* BaPbHf2O6 in Cm: MACE-MPA-0+D3(BJ) (machine-learned potential) volume 14.5 Å³/atom